DFT results

* Ni2HfSnO6 (space group R3, No. 146): PET-OMat-S (machine-learned potential) Hill-averaged shear modulus GH 73.09 GPa, polycrystalline Young's modulus (Hill) 190.3 GPa, c11 284.0 GPa, c12 140.4 GPa, c13 99.33 GPa, c33 218.6 GPa